First-principles data

Task: estimate the r2SCAN+rVV10 result for Al$_8$Ga$_8$GeSi$_3$Sb$_8$Te$_4$ [P222].
Answer: modulus of rigidity 33 GPa and Young's modulus 84 GPa

Task: estimate the HSE result for monoclinic copper germanium sulphide.
Answer: enthalpy of formation -0.43 eV atom⁻¹
Measurements on Cu2GeS3 (Cc) find a formation enthalpy of -213.7 kJ/mol (298 K, EMF).